First-principles data

| Formula | Symmetry | Theory | Remark | Total-energy difference E − E(ordered P42/mnm) [meV atom⁻¹] |
|---|---|---|---|---|
| nickel tantalate | Cmmm | PBEsol+U | not the ground state; doubtful: it includes the strain energy of another functional's geometry | 49.59 |